{"formula": "reaction cymene* → cyclo[C(CH(CH3)2)CHCHC(CH2)CHCH]* + H* on Ru(0001)", "case": "cymene: p-cymene", "xc": "rev-vdW-DF2", "remark": "not checked against measurements", "reaction energy (each species adsorbed separately) [eV]": -0.58}
{"formula": "hydroxylated ZrO2 (monoclinic) (-111), 4.5 bridging OH/nm^2", "case": "reaction OH* + MeSO3H → O3SMe* + H2O (surface group's replacement), slab model with a 1.33 nm² lateral cell", "xc": "rev-vdW-DF2//r²SCAN+rVV10", "remark": "not checked against measurements; the product isn't quite the equation's", "reaction energy (from the separated reactants to the separated products) [eV]": -1.56, "reaction energy (from the separated reactants to the adsorbed products, before desorption) [eV]": -1.75, "desorption energy of the gaseous product [eV]": 0.19}